First-principles data

Dicobalt hexacarbonyl tert-butylacetylene adsorbed on a full inhibitor layer of (dimethylamino)trimethylsilane (bound by SiMe3(NMe2) + H* → SiC3H9* + C2H7N; 2.8 per nm²), less one molecule per cell, on amorphous SiO2 with 4.1 OH per nm² (1.45 nm² cell, gas at 10 Pa) was studied in transition-state theory on r2SCAN+rVV10 (remark: not checked against measurements; one patch of a glass that a learned potential made; the slab has a lower form; with estimated vibrations), where its log10(θ) at adsorption-desorption equilibrium for the intact molecule, 250 °C, reactions ignored equals -7.7.
The reaction O-H* + Si(nPr)Cl3 → O-Si(nPr)Cl2* + HCl (Si(nPr)Cl3 = trichloro(propyl)silane) on amorphous HfO2 with 6.7 OH per nm² (1.19 nm² cell, gas at 10 Pa) was studied in transition-state theory on r2SCAN+rVV10 (remark: this method missed its lab check on sticking probabilities; a higher saddle may lie on the way; one patch of a glass that a learned potential made; other bonds change too; the saddle may be that of another motion), where its common logarithm of the rate coefficient for the reverse process (per second) at 250 °C equals 4.7 and its log10 of the probability of reaction per gas-surface collision at 250 °C equals -1.8.
The reaction Rh(acac)3 → Rh(acac)2* + acac* (Rh(acac)3 = tris(acetylacetonato)rhodium) on bare TiN(100) (1.78 nm² cell) was studied in optB88-vdW//r2SCAN+rVV10 (remark: r2SCAN+rVV10 missed its lab check on barriers; a higher saddle may lie on the way; crowded by its periodic images; the adsorbed molecule has a nearly broken bond), where its activation barrier relative to the adsorbed state equals 0.72 eV.